First-principles data

Crystal & Case & Method & Remark & Transition level above valence band of amorphous InGaZnO4 (+2/+1) [eV] & Transition level below conduction band of amorphous InGaZnO4 (+2/+1) [eV] & Transition level above valence band of amorphous SiO2 (+2/+1) [eV] & Transition level below conduction band of amorphous SiO2 (+2/+1) [eV] & Transition level above valence band of amorphous InGaZnO4 (-1/-2) [eV] & Transition level below conduction band of amorphous InGaZnO4 (-1/-2) [eV] \\
\hline
interstitial O near the interface of amorphous SiO2 on amorphous InGaZnO4 & 3.7 Å into the amorphous InGaZnO4 from interface 1, bonded to 1 O at charge +2, bonded to 2 Ga + 1 In at charge -2 & HSE & one site in one model; a metastable level; the glass itself may hold the carrier; includes a wider rearrangement of the stack; not converged with the cell's size; its depth differs with its charge; this method missed its lab check & 2.11 & 0.51 & 2.49 & 4.99 & 1.69 & 0.94 \\